When La on Ge's site in Ge4SeS3 in P-1 (an ordered alloy, on the 2i site with 3 S neighbours at a mean 2.44 Å) is calculated with DD-RSH-CAM, the distance from the La atom to its nearest neighbour, S (charge +1) is 2.86 Å and the displacement of the La atom from the lattice site (charge +1) is 0.56 Å.